LDA + Kubo-Greenwood on PBEsol geometries predicts that random substitution of zirconium by tungsten in NZr [No. 225] (concentration 6% on the zirconium sublattice, 2.9 per 100 sites overall, frozen ions, orientationally averaged) has a residual resistivity of 18.4 μΩ cm and a residual resistivity per defect concentration of 6.4 μΩ cm per % of sites.
B2GP-PLYP-D3(BJ)//ωB97X-D3(BJ) gives the gas-phase dissociation Ti(OMe)4(NHMe2) → Ti(OMe)4 + HNMe2 (remark: not checked against measurements) a bond dissociation energy at 0 K of 0.64 eV.
harmonic transition-state theory on RPBE//rev-vdW-DF2 predicts that CH₂CHC* → CHCHC* + H* on Al/Cu-terminated θ-CuAl₂(101) (remark: the surface itself rearranges) has a log10 of the forward rate constant in s⁻¹ (200 °C) of 1.2, a log10 of the forward rate constant in s⁻¹ (300 °C) of 3.3, a log10 of the forward rate constant in s⁻¹ (400 °C) of 4.8 and a log10 of the backward rate constant in s⁻¹ (300 °C, per site at unit coverages) of 4.6.
harmonic transition-state theory on r2SCAN+rVV10//rev-vdW-DF2 predicts that CH₃CH₂OH* dissociation to CH₃CH₂O* + H* on CH₂CHCH₂/Ir(111) with 2.9 CH₂CHCH₂ species/nm² (in-plane cell area 1.03 nm²) (remark: the same calculation in rev-vdW-DF2 missed its lab check on clean surfaces' barriers; any barrier to entering the layer is left out) has a log10 of the reaction probability per collision from the gas (300 °C, if the layer doesn't block it) of -2.8.
LAK on r2SCAN geometries gives an O atom (bonded to 1 In and 2 Ga; 2.63 Å from the defect) at an O vacancy with one H 2.1 Å away (charge -1; as H on metal; the missing O was bonded to 2 Ga and 1 Zn; the metals nearest to the vacant site are Ga at 1.4 Å, Ga at 1.4 Å, Zn at 2.1 Å, In at 3.1 Å and Zn at 3.1 Å) in amorphous In-Ga-Zn oxide (In:Ga:Zn = 1:1:2) (remark: such values missed their lab check; a learned potential made the glass; metals trap two of the electrons, and in HSE06 such forms are almost never as stable as charge +1) a quadrupole coupling C_Q of ¹⁷O of 5.46 MHz.
DFT (r2SCAN) predicts that an O atom (bonded to 2 In, 1 Ga and 1 Zn; 2.76 Å from the defect) at an O vacancy with one H 6.0 Å away (charge -1; as H on metal; the missing O was bonded to 1 In and 2 Ga; the metals nearest to the vacant site are In at 2.0 Å, Zn at 2.3 Å, Ga at 2.5 Å, Ga at 3.0 Å and In at 3.1 Å) in a-In–Ga–Zn–O with cation ratio In:Ga:Zn = 2:3:1 (remark: not checked against measurements; a learned potential made the glass; it may ionize in a larger cell; metals trap two of the electrons, and in HSE06 such forms are almost never as stable as charge +1; without the cell's charged background, about 0.2 eV higher per unit of positive charge; with the core hole its sign may differ) has an initial-state O 1s binding-energy shift (relative to its element's mean in the defect-free film) of 0.26 eV and an initial-state O 1s binding-energy shift (relative to the same atom without the defect) of 0.03 eV.
DD-RSH-CAM predicts that a Hf dopant on an In site in Al₃InP₄ [No. 215] (ordered phase of the alloy) (remark: a further charge may be stable; this method missed its lab check) has a highest stable charge of 1 e and a lowest stable charge of 0.00 e.
LAK on r2SCAN geometries gives an In atom (bonded to 6 O; to 5 O without the defect; 3.89 Å from the defect) at an O vacancy (charge +2; the missing O was bonded to 3 In and 1 Ga; nearest metals In at 2.3 Å, In at 2.3 Å, Ga at 2.5 Å, In at 2.9 Å and Ga at 3.6 Å) in amorphous In-Ga-O with In:Ga = 1:2 (remark: such values missed their lab check, which had only other elements; a learned potential made the glass; includes a lasting rearrangement of the glass) a quadrupole coupling C_Q of ¹¹⁵In of 217 MHz.
optB88-vdW//rev-vdW-DF2 gives the elementary step MoOCl₄* → MoOCl₃* + Cl* on H-covered Mo(321) with 10.8 preadsorbed H atoms per nm² (in-plane cell area 1.11 nm²) (remark: the same calculation in rev-vdW-DF2 missed its lab check on clean surfaces' barriers; any barrier to entering the layer is left out) an energy of the transition state relative to the gas-phase reactant of -4.97 eV.
hybrid DFT (HSE06) predicts that a Zn dopant on a Ga site next to a S dopant on an O site in β-Ga₂O₃ (ground-state structure at each charge state q) (remark: not checked against measurements) has a lowest principal value of the elastic dipole (positive if it expands the crystal) (charge +1, Fermi level at the valence band top) of 6.4 eV, a middle principal value of the elastic dipole (positive if it expands the crystal) (charge +1, Fermi level at the valence band top) of 17.8 eV and a highest principal value of the elastic dipole (positive if it expands the crystal) (charge +1, Fermi level at the valence band top) of 21.5 eV.
r2SCAN+rVV10 gives the reaction Ti-O + NH3 → Ti-NH2 + H-O of one molecule with one Ti-O bond in SrTiO₃ in non-crystalline form (at one 1.98 Å bond picked for a low transition state and for a low product, with the attacked Ti bonded to 5 O, and the leaving O to 3 Ti and 1 Sr at angles of 96°, 107° and 156° to the bond) (remark: a learned potential made the glass; other bonds change too) a zero-point correction to the energy of the molecule beside the bond before it reacts (relative to the free gas and the empty glass) of 0.14 eV.
LAK on r2SCAN geometries gives an O atom (bonded to 3 Ga; 2.77 Å from the defect) at an O vacancy holding two H (charge +2; as one H on metal and a hydroxyl; the missing O was bonded to 1 In and 2 Ga; nearest metals Ga at 1.8 Å, Ga at 1.9 Å, In at 2.5 Å, Ga at 3.2 Å and Ga at 3.6 Å) in amorphous In-Ga oxide (In:Ga = 1:5) (remark: such values missed their lab check; a learned potential made the glass) a quadrupole coupling C_Q of ¹⁷O of 5.25 MHz.
DFT (r2SCAN) predicts that an ordered alloy with Pd on 1 of 16 Ru sites in Ru [P63/mmc] (neutral Ru15Pd cell of symmetry P-6m2, in tension along [0001], other stresses relaxed) (remark: run without spin, though a magnetic state lies lower at the highest stress) has a transverse strain (along [2-1-10], at 1% tensile strain) of -0.2 %, a transverse strain (along [2-1-10], at 2.5% tensile strain) of -0.5 %, a transverse strain (along [2-1-10], at 5% tensile strain) of -1.0 %, a transverse strain (along [2-1-10], at 7.5% tensile strain) of -1.4 %, a transverse strain (along [2-1-10], at 8.8% tensile strain) of -1.6 % and a transverse strain (along [2-1-10], at 10% tensile strain) of -1.9 %.
B3LYP-D4/C-PCM gives the third transition state in the aqueous cleavage of the Zr-N bond of ZrF3-NHZr(OH)3 (a cluster model of the oxidised surface of a nitride of Zr) by HF2⁻ (3 further explicit waters, etchant at 1 mol/L, a path on which the metal first binds the new group; at this point: Zr-N breaks) a Zr-N distance (bond to the leaving group) of 3.236 Å and a magnitude of the imaginary frequency of 99 cm-1.
DFT (r2SCAN) gives an O atom (bonded to 1 In and 2 Ga; to 1 In, 2 Ga and 1 Zn without the defect; 3.29 Å from the defect) at an O vacancy with one H 2.3 Å away (charge +1; as H on metal; the missing O was bonded to 1 In, 1 Ga and 1 Zn; the metals nearest to the vacant site are In at 2.1 Å, Zn at 2.4 Å, Ga at 3.3 Å, In at 3.5 Å and Zn at 3.7 Å) in low-density amorphous InGaZnO₄ (5.24 g/cm³) (remark: not checked against measurements; a learned potential made the glass; includes a lasting rearrangement of the glass; without the cell's charged background, about 0.2 eV higher per unit of positive charge; with the core hole its sign may differ) an initial-state O 1s binding-energy shift (relative to its element's mean in the defect-free film) of -0.11 eV and an initial-state O 1s binding-energy shift (relative to the same atom without the defect) of -0.14 eV.
r2SCAN ΔSCF predicts that a Ga dopant on an Al site next to a C dopant on an O site in α-Al₂O₃ [No. 167] (charge +2, atom: C with 2 O at 1.52 to 1.56 Å, 1 Ga at 1.98 Å and 2 Al at 2.05 to 2.13 Å, part of the defect) (remark: such values missed their lab check) has an initial-state part of the C 1s shift (relative to C on Al's site at charge +1) of -4.24 eV.
transition-state theory on RPBE with PBEsol's prefactor gives the isolated Rh adatom on Pt(111) at an A step (square microfacet) (remark: the same calculation in r2SCAN+rVV10 missed its lab check on barriers; functionals disagree on its spin) a rate per path of hopping along the step's foot (25 °C) of 0.38 s⁻¹, a rate per path of hopping along the step's foot (100 °C) of 160 s⁻¹, a rate per path of hopping along the step's foot (250 °C) of 170000 s⁻¹ and a rate per path of hopping along the step's foot (400 °C) of 7.9e+06 s⁻¹.
DFT (r2SCAN) gives magnesium at a Σ7 (321)[1̄11] symmetrical tilt grain boundary in face-centered cubic rhodium (number of solute atoms per unit GB area = 1.23 nm⁻²) (remark: this method missed its lab check) a segregation energy from its most stable site in bulk Rh (negative if bound) (most stable site) of -0.18 eV.
r2SCAN+rVV10 gives a W atom (in F5W; bonded to 5 F, and to 2 N of the surface) of reacted WF6 (split into F5H2NW (with NH2 from the slab, on N) and F (on Al)) on AlN(101̄0) fully covered with Al-NH₂ and N-H groups (one NH₂ per top Al, one H per top N) (at a coverage of 1.08/nm²) (remark: other products may be lower) a shortest bond length W-F of 1.87 Å, a longest bond length W-F of 1.97 Å, a shortest bond length W-N (to the surface) of 1.95 Å, a longest bond length W-N (to the surface) of 2.26 Å and a height above the adsorbate-free surface's top heavy atom of 1.8 Å.
DFT (r2SCAN) gives InSb (F-43m) with Sn on 3.12% of the Sb sites (4.5×10²⁰ cm⁻³) (periodic array of neutral dopants, at the undoped r2SCAN+rVV10 lattice, no spin-orbit coupling) (remark: the same calculation in HSE06 missed its lab check) a rise of the absorption edge of 0.372 eV, an optical effective mass of the holes of 0.372 m_e and a unscreened plasma energy of 1.29 eV.
ωB97M-V/C-PCM//B3LYP-D4 predicts that the aqueous cleavage of the Sn-O bond of Sn(OH)3-OZn(OH)(H2O)2 (a cluster model of an oxide of In, Ga, Zn or Sn, such as IGZO or ITO) by acid hydrolysis with H3O⁺ (with 3 extra water molecules treated explicitly, 1 mol L⁻¹ etchant, via hydrolysis) (remark: this method missed its lab check; the change with temperature is unreliable; the metal has fewer neighbors than in many solids, so may react far more easily than its film; the metal may hold too few waters; ωB97M-V's barriers on metals are below measured ones; forms with a further bridge, which can be much lower, were left out) has a log10 of the Eyring rate per bond in s⁻¹ (80 °C, 1 mol/L of etchant) of 5.0 and a log10 of the Eyring rate per bond in s⁻¹ (160 °C, 1 mol/L of etchant) of 6.2.
G0W0@ωB97X-D3(BJ)//ωB97X-D3(BJ) gives gaseous NsBu2 (name: di-sec-butylaminyl radical) (remark: not checked against measurements) a binding energy of occupied level 25 (counted from the highest, with levels of like energy grouped) of 27.4 eV and a binding energy of occupied level 26 (counted from the highest, with levels of like energy grouped) of 28.1 eV.
r2SCAN+rVV10 predicts that a rearranged form of fluorinated hexagonal La2O3(0001), with F (surface area of 1.20 nm² per cell) has a highest occupied level of the slab's upper half (relative to vacuum) of -6.32 eV and a lowest unoccupied level of the slab's upper half (relative to vacuum) of -1.07 eV.
r2SCAN+rVV10 predicts that the ligand transfer F* + Al(C2H5)3 → C2H5* + AlF(C2H5)2, which hands C2H5 to a top Ga atom (originally bonded to 5 F) on 5-coordinated surface site of GaF₃ (011̄2) (surface area of 2.01 nm² per cell) (remark: not checked against measurements) has an adsorption energy before reaction (negative if bound) of -2.83 eV, a reaction energy (from the separated reactants to the separated products) of -0.63 eV, a reaction energy (from the separated reactants to the adsorbed products, before desorption) of -2.92 eV, a desorption energy of the gaseous product of 2.29 eV and a reaction energy (from the separated reactants to the separated products, in the surface's lowest form found) of -0.85 eV.
r2SCAN+rVV10 predicts that AlN with dual cation substitution by Li (8.33%) and P (8.33%) in the layered-hexagonal (h-BN-type) phase, layers held planar (cell and ions relaxed to zero stress, single Al₄₀Li₄P₄N₄₈ SQS cell) has a mean Bader charge of Al of 2.52 e, a mean Bader charge of Li of 0.87 e, a mean Bader charge of P of 3.36 e and a mean Bader charge of N of -2.46 e.
RPBE-D3//r2SCAN+rVV10 gives SiH3(NEt2) adsorbed on bare monoclinic ZrO2(-111) (undissociated, 0.75 molecules/nm²) (remark: not checked against measurements) an adsorption energy (negative if bound) of -1.31 eV.
LAK on r2SCAN geometries predicts that an O atom (bonded to 1 In and 2 Ga; 3.86 Å from the defect) at an O vacancy with one H 2.4 Å away (charge -1; as H on metal; the missing O was bonded to 3 Ga; the metals nearest to the vacant site are Ga at 1.4 Å, Zn at 2.0 Å, Ga at 2.3 Å, Zn at 3.0 Å and Ga at 3.2 Å) in a-In–Ga–Zn–O with cation ratio In:Ga:Zn = 1:2:1 (remark: such values missed their lab check; a learned potential made the glass; metals trap two of the electrons, and in HSE06 such forms are almost never as stable as charge +1) has a quadrupole coupling C_Q of ¹⁷O of 5.33 MHz.
DFT (r2SCAN) predicts that vacancy-assisted Nb migration in AlRh [No. 221] (Rh-site substitutional–vacancy pair, vacancy also on the Rh site) has a Bader charge of Nb (in the lowest state) of -0.32 e, a magnetic moment of Nb (in the lowest state) of 1.23 μB, a relaxation volume (in the lowest state) of 3.3 Å³, a shortest Nb-Al distance (in the lowest state) of 2.65 Å and a shortest Nb-Rh distance (in the lowest state) of 2.98 Å.
RPBE gives Ti diffusion along the coincidence interface of Mo(110) with Si-terminated 3C-SiC(111) (6:5 lattice match, 19.5° rotation, strains of 2.3% and 0.2% in SiC) (remark: the same calculation in r2SCAN missed its lab check; an idealized interface) an energy of the substitutional Ti above the most stable state of Ti there of 0.00 eV and an energy of the Ti interstitial or interstitialcy above the most stable state of Ti there of 1.69 eV.
harmonic transition-state theory on rev-vdW-DF2 gives bond scission in HCO* yielding CH* + O* on Si-terminated HfSi(210) (axes chosen so that b < c < a) (remark: this method missed its lab check on barriers) a log10 of the forward rate constant in s⁻¹ (200 °C) of 6.1, a log10 of the forward rate constant in s⁻¹ (300 °C) of 7.3, a log10 of the forward rate constant in s⁻¹ (400 °C) of 8.2 and a log10 of the backward rate constant in s⁻¹ (300 °C, per site at unit coverages) of -6.8.
r2SCAN+rVV10 gives N2H4 adsorbed on fluorinated bixbyite In2O3(111), with 3.4 bridging F per nm² (coverage 0.56 per nm², intact) (remark: not checked against measurements) an adsorption energy (negative if bound) of -1.73 eV.
r2SCAN+rVV10 gives the ligand transfer F* + Sn(CH3)4 → CH3* + SnF(CH3)3, which hands CH3 to a top Li atom (originally bonded to 5 F) on (100) surface of LiF (surface area of 1.18 nm² per cell) (remark: this method missed its lab check on barriers; a lower path may exist) an activation barrier (from the adsorbed state) of 2.70 eV, a transition-state energy (relative to the separated reactants) of 2.32 eV, a reverse barrier (from the adsorbed products) of 0.36 eV and an overall barrier (largest rise from any state to a later one, desorption included) of 2.84 eV.